Q: What does GGA-PBEsol give for H diffusion along the coincidence interface of Al(111) with Ti-terminated TiN(111) (matched at 13:12 surface cells, rotated by 16.1°, TiN strained by -1.7% and -1.7%) (remark: the same calculation in r2SCAN missed its lab check; an idealized interface)?
A: The activation energy for migration of interstitial H along [-101] is 0.39 eV and the activation energy for migration of interstitial H along [1-21] is 0.39 eV.

Task: estimate the RPBE result for H diffusion along the Σ7 (21-30)[0001] symmetric tilt grain boundary in hcp Ru (remark: the same calculation in r2SCAN missed its lab check).
Answer: activation energy for migration of interstitial H along [0001] 0.13 eV and activation energy for migration of interstitial H along [4-510] 0.89 eV